LDA run on BiAgSTe in #129, (100)-oriented surface, t_film = 9.4 Å finished: E_vac − E_CBM = 4.96 eV
HSE06 run on Cs2N3Br in #127, (100)-oriented surface, t_film = 6.3 Å finished: E_vac − E_CBM = 0.96 eV
LDA run on AuSbS2 in #2, (100)-oriented surface, t_film = 10.7 Å finished: E_vac − E_CBM = 4.59 eV
HSE06 run on InGaSe3 in Cc, (010) surface, 6.0 Å film finished: E_vac − E_CBM = 4.06 eV
HISS run on rubidium hexafluorobismuthate in #148, (11-20)-oriented surface, t_film = 3.9 Å finished: E_vac − E_CBM = 5.55 eV
HSE06 run on SrVZnF6 in P312, (11-20) surface, 10.8 Å film finished: E_vac − E_CBM = 2.27 eV
r²SCAN+D3(BJ) run on ZrTeS4, neutral antisite tellurium on the zirconium sublattice in a sheet, calculated in a cell of 36 atoms finished: E_vac − E_CBM = 4.74 eV
vdW-DF3-opt2 run on cadmium germanium nitride, (010) surface slab, about 14 Å thick, orientation given in the ordered crystal's axes, with zinc in place of the outermost cadmium finished: E_vac − E_CBM = 5.38 eV
HSE06 run on MgZnSe2 in I-42d, (110) surface, 8.2 Å film finished: E_vac − E_CBM = 3.29 eV
PBEsol run on AgBS2, (100) surface slab, thickness: approx. 13 Å, indexing: ordered cell finished: E_vac − E_CBM = 4.28 eV
rSCAN run on HgCd2Mg2S5 in #8, (010)-oriented surface, t_film = 8.2 Å finished: E_vac − E_CBM = 4.03 eV
PBEsol run on PtCoLa2O6 in #14, (010)-oriented surface, t_film = 5.8 Å finished: E_vac − E_CBM = 4.47 eV
r2SCAN run on InBi2S4I in #12, (010)-oriented surface, t_film = 9.8 Å finished: E_vac − E_CBM = 4.12 eV
HSE06@PBE run on Sn3S2Se4 in #12, isolated sheet, 1 ML finished: E_vac − E_CBM = 4.97 eV
HISS run on BaYNO in Pca21, (110) surface, 10.9 Å film finished: E_vac − E_CBM = 0.78 eV
r²SCAN+D3(BJ)-ATM run on silver indium telluride in #33, (010)-oriented surface, t_film = 4.5 Å finished: E_vac − E_CBM = 3.57 eV
optB88-vdW run on InGaAsSb in P3m1, (11-20) surface, 8.6 Å film finished: E_vac − E_CBM = 3.88 eV
HSE06 run on Al2Ga2BAs5 in #160, (11-20)-oriented surface, t_film = 7.8 Å finished: E_vac − E_CBM = 3.99 eV
HSE06 run on SrMnF6 in R-3m, (11-20) surface, 3.6 Å film finished: E_vac − E_CBM = 5.03 eV
r²SCAN+rVV10 run on cobalt(III) chloride in #12, isolated sheet, 1 ML finished: E_vac − E_CBM = 5.35 eV
HSE06 run on InTlSe, (100) surface slab, about 11 Å thick, orientation given in the ordered crystal's axes, with potassium in place of the outermost thallium finished: E_vac − E_CBM = 1.75 eV
r²SCAN+rVV10 run on MnNaCs2H6 in #164, (11-20)-oriented surface, t_film = 12.4 Å finished: E_vac − E_CBM = 1.42 eV
PBEsol run on Rb2CuCl2Br2 in Cmce, (001) surface, 7.1 Å film finished: E_vac − E_CBM = 5.43 eV
HSE06 run on Bi2RbCsS4 in #5, (100)-oriented surface, t_film = 19.6 Å finished: E_vac − E_CBM = 2.70 eV
LDA run on Pb6STe5 in #164, (10-10)-oriented surface, t_film = 11.7 Å finished: E_vac − E_CBM = 4.21 eV
LAK run on beryllium oxide in #216, (110)-oriented surface, t_film = 5.4 Å finished: E_vac − E_CBM = 1.35 eV; vs experiment: BeO (P63mc): electron affinity 1.5 eV
PBEsol run on Hg4PbSe5 in #44, (100)-oriented surface, t_film = 6.6 Å finished: E_vac − E_CBM = 4.27 eV
HSE12 run on silver chloride in #136, (100)-oriented surface, t_film = 10.6 Å finished: E_vac − E_CBM = 4.15 eV; vs experiment: AgCl (Fm-3m): electron affinity 3 eV
N12 run on Sn2S3Te, isolated sheet finished: E_vac − E_CBM = 5.06 eV
HSE12+SOC run on Ag3AuS2 in Ibam, (010) surface, 12.7 Å film finished: E_vac − E_CBM = 3.07 eV
r²SCAN+D3(BJ) run on dicalcium silicate in #15, (010)-oriented surface, t_film = 11.0 Å finished: E_vac − E_CBM = 2.44 eV
HSE06 run on AgMgCl3 in #162, (10-10)-oriented surface, t_film = 17.0 Å finished: E_vac − E_CBM = 3.70 eV